crystal; symmetry; functional; remark; surface energy [J/m2]
trigonal RbSrCaNF2 (0001); P3m1; DFT-r2SCAN; may be polar; 0.5
triclinic Ga9As8N (10-2); P1; DFT-r2SCAN; -; 0.7
tetragonal LaPtGa6 (100); P4/mmm; DFT-r2SCAN; -; 1.0
triclinic Lu4Sc11O21 (010); P-1; DFT-PBEsol; -; 1.2
tetragonal Pb15CrS32 (100); I4; DFT-r2SCAN; perhaps lowered by a distortion; 0.4
tetragonal ordered Hg0.75Zn0.25S (101); I-42m; DFT-r2SCAN; -; 0.3
monoclinic Pd7PtIn2Al2 (210); Pm; r2SCAN+rVV10; -; 1.6
rhombohedral Sc2Fe3Co (21-31); R-3m; DFT-r2SCAN; -; 2.2